r2SCAN + SOC gives CuBiO₂ [C2/m] (remark: The undoped crystal's own electrons and holes change the coefficient by 10 μV/K or more up to 10¹⁹ per cm³ at 900 K, and the second set's often at heavier doping and lower temperature too. Those values, of which some even have their sign reversed, hang on the gap, and on giving electrons and holes the same relaxation time. r2SCAN usually makes a gap too narrow. HSE06 gives these bands a gap of 1.86 eV) an intrinsic σ/τ at 600 K of 0.0010 ×10¹⁸ per Ω m s and an intrinsic σ/τ at 900 K of 0.041 ×10¹⁸ per Ω m s.
r2SCAN + SOC gives ScAsS₃ [Pnma] (remark: The undoped crystal's own electrons and holes change the coefficient by 10 μV/K or more up to 10¹⁸ per cm³ at 900 K, and the second set's often at heavier doping and lower temperature too. Those values hang on the gap, and on giving electrons and holes the same relaxation time. r2SCAN usually makes a gap too narrow. HSE06 gives these bands a gap of 1.58 eV) an intrinsic σ/τ at 600 K of 0.00057 ×10¹⁸ per Ω m s and an intrinsic σ/τ at 900 K of 0.028 ×10¹⁸ per Ω m s.
HSE06 + SOC predicts that Cd₂HgSe₃ [Cc] has an intrinsic σ/τ at 600 K of 0.0014 ×10¹⁸ per Ω m s and an intrinsic σ/τ at 900 K of 0.036 ×10¹⁸ per Ω m s.
HSE06 + SOC predicts that In₂Bi₂Se₅ [P3̄m1] has an undoped electrical conductivity over relaxation time along the a axis at 300 K of 76 ×10¹⁸ per Ω m s, an undoped electrical conductivity over relaxation time along the a axis at 600 K of 79 ×10¹⁸ per Ω m s, an undoped electrical conductivity over relaxation time along the a axis at 900 K of 84 ×10¹⁸ per Ω m s, an undoped electrical conductivity over relaxation time along the c axis at 300 K of 23 ×10¹⁸ per Ω m s, an undoped electrical conductivity over relaxation time along the c axis at 600 K of 29 ×10¹⁸ per Ω m s and an undoped electrical conductivity over relaxation time along the c axis at 900 K of 35 ×10¹⁸ per Ω m s.
HSE06 + SOC gives HgMgSeS [R3m] an intrinsic σ/τ at 600 K of 6.6e-05 ×10¹⁸ per Ω m s and an intrinsic σ/τ at 900 K of 0.0047 ×10¹⁸ per Ω m s.
r2SCAN + SOC gives CoPS [Pbca] (remark: The undoped crystal's own electrons and holes change the coefficient by 10 μV/K or more up to 10¹⁸ per cm³ at 900 K, and the second set's often at heavier doping and lower temperature too. Those values hang on the gap, and on giving electrons and holes the same relaxation time. r2SCAN usually makes a gap too narrow. HSE06 gives these bands a gap of 1.88 eV) an intrinsic σ/τ at 600 K of 9.1e-05 ×10¹⁸ per Ω m s and an intrinsic σ/τ at 900 K of 0.0086 ×10¹⁸ per Ω m s.
r2SCAN + SOC predicts that MgSiAsP [Cc] has an intrinsic σ/τ at 900 K of 0.00042 ×10¹⁸ per Ω m s.
r2SCAN + SOC predicts that Mo₂Sr₅N₇ [P1̄] (remark: The undoped crystal's own electrons and holes change the coefficient by 10 μV/K or more up to 10¹⁸ per cm³ at 900 K, and the second set's often at heavier doping and lower temperature too. Those values hang on the gap, and on giving electrons and holes the same relaxation time. r2SCAN usually makes a gap too narrow. HSE06 gives these bands a gap of 2.09 eV; The holes are so heavy that they may hop rather than move in bands, which the calculation assumes) has an intrinsic σ/τ at 900 K of 0.00097 ×10¹⁸ per Ω m s.
r2SCAN + SOC gives In₃AgAs₂S₂ [P4̄m2] (remark: The undoped crystal's own electrons and holes change the coefficient by 10 μV/K or more up to 10¹⁸ per cm³ at 300 K, up to 10¹⁹ at 600 K and up to 10²⁰ at 900 K, and the second set's often at heavier doping and lower temperature too. Those values, of which some even have their sign reversed, hang on the gap, and on giving electrons and holes the same relaxation time. r2SCAN usually makes a gap too narrow. HSE06 gives these bands a gap of 0.66 eV) an intrinsic σ/τ at 300 K of 0.028 ×10¹⁸ per Ω m s, an intrinsic σ/τ at 600 K of 0.47 ×10¹⁸ per Ω m s and an intrinsic σ/τ at 900 K of 1.4 ×10¹⁸ per Ω m s.
r2SCAN + SOC predicts that SrPdPt2O6 [Cmmm] (remark: The undoped crystal's own electrons and holes change the coefficient by 10 μV/K or more up to 10¹⁸ per cm³ at 300 K, up to 10²⁰ at 600 K and up to 10²⁰ at 900 K, and the second set's often at heavier doping and lower temperature too. Those values hang on the gap, and on giving electrons and holes the same relaxation time. r2SCAN usually makes a gap too narrow. HSE06 gives these bands a gap of 1.67 eV) has an intrinsic σ/τ at 300 K of 0.0021 ×10¹⁸ per Ω m s, an intrinsic σ/τ at 600 K of 0.26 ×10¹⁸ per Ω m s and an intrinsic σ/τ at 900 K of 1.5 ×10¹⁸ per Ω m s.
HSE06 + SOC predicts that Sr₈P₅F [I4̄] has an intrinsic σ/τ at 900 K of 0.00015 ×10¹⁸ per Ω m s.
HSE06 + SOC gives monoclinic BiBaO₃ [C2/m] an intrinsic σ/τ at 600 K of 0.038 ×10¹⁸ per Ω m s and an intrinsic σ/τ at 900 K of 0.45 ×10¹⁸ per Ω m s.
r2SCAN + SOC gives Ag₂SrSi₂ [I4/mmm] (remark: The undoped crystal's own electrons and holes change the coefficient by 10 μV/K or more up to 10²⁰ per cm³ at 300 K, up to 10²¹ at 600 K and up to 10²¹ at 900 K, and the second set's often at heavier doping and lower temperature too. Those values hang on the overlap, and on giving electrons and holes the same relaxation time. r2SCAN can close a real gap) an undoped electrical conductivity over relaxation time along the a axis at 300 K of 510 ×10¹⁸ per Ω m s, an undoped electrical conductivity over relaxation time along the a axis at 600 K of 510 ×10¹⁸ per Ω m s, an undoped electrical conductivity over relaxation time along the a axis at 900 K of 500 ×10¹⁸ per Ω m s, an undoped electrical conductivity over relaxation time along the c axis at 300 K of 730 ×10¹⁸ per Ω m s, an undoped electrical conductivity over relaxation time along the c axis at 600 K of 730 ×10¹⁸ per Ω m s and an undoped electrical conductivity over relaxation time along the c axis at 900 K of 730 ×10¹⁸ per Ω m s.
r2SCAN + SOC gives PbS2 [I4/mcm] (remark: The undoped crystal's own electrons and holes change the coefficient by 10 μV/K or more up to 10¹⁸ per cm³ at 300 K, up to 10¹⁹ at 600 K and up to 10¹⁹ at 900 K, and the second set's often at heavier doping and lower temperature too. Those values, of which some even have their sign reversed, hang on the gap, and on giving electrons and holes the same relaxation time. r2SCAN usually makes a gap too narrow. HSE06 gives these bands a gap of 0.25 eV) an intrinsic σ/τ at 300 K of 0.48 ×10¹⁸ per Ω m s, an intrinsic σ/τ at 600 K of 1.8 ×10¹⁸ per Ω m s and an intrinsic σ/τ at 900 K of 3.6 ×10¹⁸ per Ω m s.
r2SCAN + SOC gives Ti2Ru3As2 [R3m] (remark: The undoped crystal's own electrons and holes change the coefficient by 10 μV/K or more up to 10¹⁸ per cm³ at 600 K and up to 10¹⁹ at 900 K, and the second set's often at heavier doping and lower temperature too. Those values hang on the gap, and on giving electrons and holes the same relaxation time. r2SCAN usually makes a gap too narrow. HSE06 gives these bands a gap of 0.86 eV) an undoped electrical conductivity over relaxation time along the a axis at 300 K of 9.6e-05 ×10¹⁸ per Ω m s, an undoped electrical conductivity over relaxation time along the a axis at 600 K of 0.055 ×10¹⁸ per Ω m s, an undoped electrical conductivity over relaxation time along the a axis at 900 K of 0.65 ×10¹⁸ per Ω m s, an undoped electrical conductivity over relaxation time along the c axis at 300 K of 7.7e-05 ×10¹⁸ per Ω m s, an undoped electrical conductivity over relaxation time along the c axis at 600 K of 0.047 ×10¹⁸ per Ω m s and an undoped electrical conductivity over relaxation time along the c axis at 900 K of 0.53 ×10¹⁸ per Ω m s.
r2SCAN + SOC predicts that CaPo [Fm-3m] (remark: The undoped crystal's own electrons and holes change the coefficient by 10 μV/K or more up to 10¹⁸ per cm³ at 900 K, and the second set's often at heavier doping and lower temperature too. Those values hang on the gap, and on giving electrons and holes the same relaxation time. r2SCAN usually makes a gap too narrow. HSE06 gives these bands a gap of 1.21 eV) has an intrinsic σ/τ at 600 K of 0.00053 ×10¹⁸ per Ω m s and an intrinsic σ/τ at 900 K of 0.022 ×10¹⁸ per Ω m s.
r2SCAN + SOC gives FeP₃ [P1̄] (remark: The undoped crystal's own electrons and holes change the coefficient by 10 μV/K or more up to 10¹⁸ per cm³ at 600 K and up to 10¹⁹ at 900 K, and the second set's often at heavier doping and lower temperature too. Those values, of which some even have their sign reversed, hang on the gap, and on giving electrons and holes the same relaxation time. r2SCAN usually makes a gap too narrow) an intrinsic σ/τ at 600 K of 0.0017 ×10¹⁸ per Ω m s and an intrinsic σ/τ at 900 K of 0.048 ×10¹⁸ per Ω m s.
HSE06 + SOC gives AuSiAs [C2] an intrinsic σ/τ at 600 K of 0.0049 ×10¹⁸ per Ω m s and an intrinsic σ/τ at 900 K of 0.14 ×10¹⁸ per Ω m s.
HSE06 + SOC gives Ga₂CaBa₂As₄ [C2/m] an undoped σ/τ along the least conducting axis at 300 K of 4e-05 ×10¹⁸ per Ω m s, an undoped σ/τ along the least conducting axis at 600 K of 0.016 ×10¹⁸ per Ω m s and an undoped σ/τ along the least conducting axis at 900 K of 0.14 ×10¹⁸ per Ω m s.
r2SCAN + SOC gives Y₃LaS₆ [P2₁/m] an intrinsic electrical conductivity in the most conductive direction divided by the relaxation time at 900 K of 0.00099 ×10¹⁸ per Ω m s, an intrinsic conductivity per relaxation time σ/τ at 900 K along the second most conductive axis of 0.00086 ×10¹⁸ per Ω m s and an undoped σ/τ along the least conducting axis at 900 K of 0.00042 ×10¹⁸ per Ω m s.
r2SCAN + SOC predicts that CaSrS₆ [C2] has an intrinsic electrical conductivity in the most conductive direction divided by the relaxation time at 600 K of 1.7e-05 ×10¹⁸ per Ω m s, an intrinsic electrical conductivity in the most conductive direction divided by the relaxation time at 900 K of 0.0024 ×10¹⁸ per Ω m s, an intrinsic conductivity per relaxation time σ/τ at 600 K along the second most conductive axis of 1.6e-05 ×10¹⁸ per Ω m s, an intrinsic conductivity per relaxation time σ/τ at 900 K along the second most conductive axis of 0.0021 ×10¹⁸ per Ω m s, an undoped σ/τ along the least conducting axis at 600 K of 1.1e-05 ×10¹⁸ per Ω m s and an undoped σ/τ along the least conducting axis at 900 K of 0.0015 ×10¹⁸ per Ω m s.
r2SCAN + SOC predicts that Cu₃Pt₉B₅ [P6̄2m] (remark: The undoped crystal's own electrons and holes change the coefficient by 10 μV/K or more up to 10²¹ per cm³ at 300 K, up to 10²¹ at 600 K and up to 10²¹ at 900 K, and the second set's often at heavier doping and lower temperature too. Those values, of which some even have their sign reversed, hang on the overlap, and on giving electrons and holes the same relaxation time. r2SCAN can close a real gap. HSE06 gives these bands no gap) has an undoped electrical conductivity over relaxation time along the a axis at 300 K of 66 ×10¹⁸ per Ω m s, an undoped electrical conductivity over relaxation time along the a axis at 600 K of 68 ×10¹⁸ per Ω m s, an undoped electrical conductivity over relaxation time along the a axis at 900 K of 70 ×10¹⁸ per Ω m s, an undoped electrical conductivity over relaxation time along the c axis at 300 K of 390 ×10¹⁸ per Ω m s, an undoped electrical conductivity over relaxation time along the c axis at 600 K of 390 ×10¹⁸ per Ω m s and an undoped electrical conductivity over relaxation time along the c axis at 900 K of 400 ×10¹⁸ per Ω m s.
r2SCAN + SOC predicts that Pd₂As [Cmc2₁] (remark: The undoped crystal's own electrons and holes change the coefficient by 10 μV/K or more up to 10²¹ per cm³ at 300 K, up to 10²¹ at 600 K and up to 10²¹ at 900 K, and the second set's often at heavier doping and lower temperature too. Those values, of which some even have their sign reversed, hang on the overlap, and on giving electrons and holes the same relaxation time. r2SCAN can close a real gap. HSE06 gives these bands no gap) has an undoped electrical conductivity over relaxation time along the c axis at 300 K of 150 ×10¹⁸ per Ω m s, an undoped electrical conductivity over relaxation time along the c axis at 600 K of 160 ×10¹⁸ per Ω m s and an undoped electrical conductivity over relaxation time along the c axis at 900 K of 170 ×10¹⁸ per Ω m s.
r2SCAN + SOC gives pyrargyrite (Ag₃SbS₃) (remark: The undoped crystal's own electrons and holes change the coefficient by 10 μV/K or more up to 10¹⁸ per cm³ at 900 K, and the second set's often at heavier doping and lower temperature too. Those values hang on the gap, and on giving electrons and holes the same relaxation time. r2SCAN usually makes a gap too narrow. HSE06 gives these bands a gap of 1.44 eV) an intrinsic σ/τ at 600 K of 0.00058 ×10¹⁸ per Ω m s and an intrinsic σ/τ at 900 K of 0.022 ×10¹⁸ per Ω m s.